Calculated properties

With RPBE//rev-vdW-DF2, we obtain for CH3 on the Ru(10-15) surface at a 2,3-dimethyl-1,3-butadiene precoverage of 1.2 molecules nm⁻² (1.69 nm² cell, dmbd: 2,3-dimethylbutadiene) (remark: the same calculation in rev-vdW-DF2 missed its lab check on clean surfaces; the clean surface's cell may differ in width) a change in adsorption energy relative to the clean surface (positive = weaker binding) of 0.03 eV. Calculations on Rh(CH2CHCH2)(CO)2* → Rh(CH2CHCH2)(CO)* + CO* over RhSi(011) in the MnP structure type (b < a < c), Si-terminated, carrying 12.6 Si/nm² (A = 1.58 nm²) with rev-vdW-DF2 (remark: this method missed its lab check on clean surfaces' barriers; the barrier may be too high, as the path starts above the reactants' lowest state; the search may have missed a lower arrangement of the layer) yield a TS energy vs. gas-phase reactant of -1.00 eV. With r2SCAN+rVV10, we obtain for wurtzite Al0.67Sc0.33N carrying Hf on the cation sublattice at 8.33% site occupancy and C on the anion sublattice at 8.33% site occupancy (zero external stress, single Al28Sc16Hf4C4N44 SQS cell, concerted ferroelectric switching via layered hexagonal geometry) (remark: this method missed its lab check; real films switch at far lower fields) an intrinsic E_c from the steepest slope of the path (forward) of 9.9 MV/cm and an intrinsic coercive field from the maximum slope of the switching path, backward of 8.3 MV/cm. Calculations on BN in #194 (layered hexagonal structure, uniaxial tension along [2-1-10], other stresses relaxed) with rev-vdW-DF2 yield a Cauchy stress at 1% tensile strain of 8.14 GPa, a Cauchy stress at 2.5% tensile strain of 19.6 GPa, a Cauchy stress at 5% tensile strain of 37.0 GPa, a Cauchy stress at 7.5% tensile strain of 52.3 GPa, a Cauchy stress at 10% tensile strain of 64.8 GPa and a Cauchy stress at 12.5% tensile strain of 75.4 GPa. Calculations on H_Zr in ZrSi2(021) (Si-terminated, site depth 1.1 Å) (axes c < a < b, H sits at the side of the vacancy, whose formation is included) with BEEF-vdW on rescaled rev-vdW-DF2 geometries (remark: the same calculation in rev-vdW-DF2 missed its lab check on pure metals; metastable, as the impurity lies lower away from the site) yield a ΔE_sub for H replacing Zr, gas-phase ½ H2 and solid Zr references of 4.08 eV and a segregation energy ΔE_seg referenced to a like site 4.6 Å beneath the surface (negative values favour this site) of -0.57 eV. With DFT-r2SCAN, we obtain for a Ga atom (bonded to 4 O; 3.65 Å from the defect) at an O vacancy holding two H (charge 0; as two H on metals; the missing O was bonded to 2 Ga and 2 Zn; nearest metals Ga at 2.2 Å, Ga at 2.4 Å, Zn at 2.5 Å, Zn at 2.6 Å and Ga at 3.6 Å) in a-GaZnO (Ga:Zn = 2:1) (remark: not checked against measurements; a learned potential made the glass; with the core hole its sign may differ) an initial-state ΔBE(Ga 1s) vs. the Ga mean in the defect-free film of 0.12 eV and a ΔE_B(Ga 1s, initial state) with respect to the same site in the defect-free cell of 0.11 eV. With DFT-HSE06, we obtain for a fluorine-on-oxygen substitution next to an yttrium-on-zirconium substitution in m-ZrO2 (charge -1, spin 1/2, on the O site with 3 Zr at a mean 2.09 Å, about C1 symmetry, nucleus: Zr with 6 O at 2.09 to 2.30 Å and 1 F at 2.18 Å, with the most spin) (remark: not checked against measurements) an e²qQ/h (⁹¹Zr) of -17.3 MHz and an asymmetry of the EFG tensor of 0.48. Calculations on the aqueous equilibrium [Hf(OH)4(H2O)2] + C4H4O4 + H2O ⇌ [Hf(C4H2O4)(OH)2(H2O)5] (ligand, in any protonation state: maleate) with ωB97M-V/SMD//B3LYP-D4 with 12 explicit outer waters (remark: not checked against measurements, and ωB97M-V/SMD's mean absolute error on binding constants is 2.5 log units) yield a log_10 K (25 °C) of 9.8 and a standard Gibbs free energy of reaction at 25 °C of -56.0 kJ mol⁻¹. Calculations on the band of the antisymmetric Si-H stretch of SiH3 bonded to Si (4 modes per cell) at the reacting site after the step Si2H6(g) → SiH3* + SiH3* (at two neighbouring top atoms (bare Si and bare Si)) on otherwise hydrogen-covered silicon (111) face (simulation cell of 1.2 nm²) with r2SCAN+rVV10 (remark: not checked against measurements; the product may have lower forms) yield an infrared intensity I_⊥ (per cell, field perpendicular to the surface plane) of 1.3 km/mol. Calculations on a bilayer of GaSe-type Ga2SeTe (Se-Ga-Ga-Te from the bottom) on ZrSe2 midway between AbC AbbA and AbC BccB stacking (sites labeled bottom to top, uppercase for anions and lowercase for cations, strained to the same lattice parameter) with HSE06-D3(BJ) on r2SCAN+rVV10 geometries (remark: not checked against measurements) yield a potential step (top vacuum minus bottom vacuum) of 346.5 mV. Calculations on a (0001) slab in vacuum with 7 cation layers cleaved from bulk wurtzite ZnO (space group P6_3mc) (2×2 cell, with 2 × (OH⁻ added on the positive face and H⁺ added on the negative face), doped with 2 N for O and 1 O vacancy per 36 Å² cell, dopants in the outermost cation layer at the polarization's positive face) with PBEsol on r2SCAN+rVV10 geometries (remark: not checked against measurements) yield an E_sol (NH3 in, H2O out) of 0.894 eV per N. Calculations on an In atom (neighbours O at 2.06, 2.08, 2.11 and 2.26 Å; nearest metal In at 2.97 Å; 1.98 Å from the defect) at an O vacancy holding one H (charge 0; as H on metal; the missing O was bonded to 2 In and 2 Zn; nearest metals Zn at 1.9 Å, In at 2.0 Å, In at 2.0 Å, Zn at 2.3 Å and Zn at 3.1 Å) in amorphous In-Ga-Zn-O (In:Ga:Zn = 5:1:6) with HSE06 on r2SCAN geometries (remark: not checked against measurements; a learned potential made the glass; it may ionize in a larger cell; this method's Ga and In couplings were 30 to 70% too small in two measured radicals; the isotropic part lacks core polarization; this form is never the stable one in HSE06) yield a ¹¹⁵In isotropic hyperfine coupling constant of 298 MHz, a ¹¹⁵In HFCC (smallest-magnitude principal component) of 281 MHz, a middle eigenvalue of the In-115 hyperfine matrix (ordered by magnitude) of 283 MHz and a ¹¹⁵In A-tensor principal value (largest by absolute value) of 331 MHz. With DFT-r2SCAN, we obtain for Ru solute at the Σ9(114)[1-10] STGB in fcc Rh (solute on the Rh site 0.7 Å away from the interface plane, boundary area of 1.23 nm² per solute atom) (remark: this method missed its lab check) a dopant or impurity segregation energy, bulk Rh substitutional site as zero (negative if trapped) of -0.04 eV. With r2SCAN+rVV10, we obtain for a free-standing (001) film of 6 cation layers cut from monoclinic (P21/c) HfO2 (2×1 cell, bare, doped with 1 Be for Hf and 1 O vacancy per 53 Å² cell, dopants in the outermost cation layer) (remark: not checked against measurements) a doping energy per Be atom, wurtzite BeO source and m-HfO2 sink of 0.466 eV per Be and a Δ(E_vac,near − E_vac,far) on doping (faces near to and far from the dopants) of -0.20 eV. Calculations on a carbon-on-arsenic substitution next to a vacant arsenic site in cubic GaAs (μ_tot(q = +1) = 1 μB, μ_tot(q = 0) = 0 μB) with DFT-r2SCAN (remark: one charge is never the lowest (negative U); one vibration describes it poorly; one charge would lose its carrier to a band; from an extrapolated curve; such barriers missed their lab check, and real ones can be far lower) yield a Marcus barrier for electron capture in charge state +1 of 0.09 eV and an E_b (Marcus), hole capture, q = 0 of 0.22 eV. Calculations on Sr-doped tetragonal (P42/nmc) Hf0.5Zr0.5O2 with Sr on 6.25% of cation sites and compensating vacancies on 3.12% of O sites (lattice-matched to the polar phase's (001) plane under -2% biaxial strain, own minimum-energy orientation, cation disorder from a single Hf15Zr15Sr2O62 SQS) with r2SCAN+rVV10 (remark: this method missed its lab check; the tetragonal cell is distorted, and is tetragonal only on average) yield a relative energy with respect to the ferroelectric Pca2_1 film of -20.0 meV per formula unit. With CCSD(T)//ωB97X-D3(BJ), we obtain for the gas-phase dissociative electron attachment e⁻ + Htriaz → (CH3)2CHNNNH + iPr⁻ (parent molecule: 1,3-diisopropyltriazene) (remark: not checked against measurements) a minimum energy thermochemically required for the reaction at 0 K of 3.56 eV. Calculations on a titanium-on-silicon substitution next to a vacant silicon site in 4H-SiC in #186 (hk configuration on the Si sublattice, M = 2 μB (q = 0) and 3 μB (q = -1), metastable geometry in the 0 charge state) with DD-r2SCAN (remark: the same atoms are lower as another defect; may be a broken-symmetry spin state; the spin is unsure; the pair isn't bound at some charges) yield a mass-weighted structural difference ΔQ = (Σ m_i ΔR_i²)^½ between charge states 0 and -1 of 0.63 amu^½ Å and a largest atom displacement on changing charge state, 0/-1 of 0.05 Å. With r2SCAN ΔSCF on r2SCAN+rVV10 geometries, we obtain for a surface Al atom (bonded to 3 O, and to N of the adsorbate; 0.4 Å above the adsorbate-free surface's top heavy atom; one of 3 alike) beside intact adsorbed Al(NMe2)3 on Al2O3(0001) (α phase, clean surface) (surface coverage 0.73 nm⁻²) (remark: its lab check passed, but had no case like this; partly dissociated, with a bond stretched by over 18%; its calibration, in a metal, may not carry over) an Al 2p3/2 core-level binding energy (CLBE, from the surface's pre-adsorption vacuum level, aligned to one measured peak) of 78.36 eV. With DFT-r2SCAN, we obtain for vacancy-mediated molybdenum diffusion in TaN in #189 (Ta sublattice, paired with V_Ta, rich limits at the elemental references or the onset of spontaneous vacancy formation, other compounds not considered) (remark: this method missed its lab check; may not be converged with the cell's size; diffusion in real samples may be far faster) a diffusion activation energy at the equilibrium vacancy concentration under Ta-rich conditions of 6.73 eV and a diffusion activation energy at the equilibrium vacancy concentration under N-rich conditions of 4.03 eV. With r2SCAN ΔSCF, we obtain for a gallium-on-aluminum substitution next to a titanium-on-aluminum substitution in wurtzite AlN in #186 (charge +1, atom: N with 2 Al at 1.91 Å, 1 Ti at 1.92 Å and 1 Ga at 1.99 Å, 1.9 Å from the defect) (remark: such values missed their lab check) a N 1s core-level shift relative to the perfect crystal of 0.84 eV, an initial-state contribution to the N 1s core-level shift relative to the perfect crystal of 1.27 eV and a screening contribution to the N 1s binding-energy shift with respect to the pristine crystal of -0.43 eV. Calculations on a P atom (bonded to 3 H, and to Ge of the surface) of intact adsorbed PH3 on bare Ge(100) slab with p(2×2) dimer buckling (surface coverage 0.78 nm⁻²) with HSE06 ΔSCF on r2SCAN+rVV10 geometries (remark: not checked against measurements) yield a P 2p3/2 binding energy shift relative to P bonded to 3 H in gas-phase PH3 of -0.48 eV. With optB88-vdW on rev-vdW-DF2 geometries, we obtain for an ordered monolayer of C6H6O (R-OH → RO* + ½ H2, R = phenyl) on bare Ta(110) (3.72 molecules per nm², 2 per cell) (remark: not checked against measurements; noisy by about 0.05 eV) a work function of the unfunctionalized surface of 5.00 eV. With DFT-r2SCAN, we obtain for Zn2SnO4 (P4122) with 6.25% of the Zn sites occupied by Hf (1.5×10²¹ cm⁻³) (ordered neutral dopants, site coordinated by 6 O, undoped-host r2SCAN lattice, point symmetry 2) (remark: not checked against measurements; another form is close in energy, and other methods may prefer it) a spin–orbit coupling (SOC) contribution to the Fermi level position above the conduction band bottom for rigid-band filling of the pure host to the same electron density of -0.001 eV.